First-principles data

- La2Pd3CuAl4 (P-4m2), substitutional nickel impurity at the palladium site (NiPd) (4-fold site), sublattice concentration 1/12: r²SCAN+rVV10 density of states within about 0.4 eV of the Fermi level 0.675 states/eV per atom
- Co2Pt3 (I4/mmm): PBEsol volume 13 Å³ per atom
- Ag3AsO4 (P-1), neutral interstitial silver (Ag_i), 32-atom simulation cell, with respect to the elemental phases: LAK (remark: doubtful: it includes the strain energy of another functional's geometry) formation energy 1.7 eV
- Cu3Ge (Pm-3m): HISS computed band gap 0.0 eV
- Ca5Pb3 (P63/mcm): r2SCAN formation energy -0.7 eV per atom
- CrRu2Co (P4/mmm): PBEsol density of states within about 0.4 eV of the Fermi level 1.122 states/eV per atom, largest spin moment on one atom 0.458 μB
- CaPdBi (F-43m): PBEsol computed band gap 0.0 eV
- Zr3Nb5C4N4 (P1), neutral zirconium vacancy (VZr) (next to 4 C and 2 N), 32-atom simulation cell, with respect to the elemental phases: PET-OMAD-S (machine-learned potential) formation energy 6.0 eV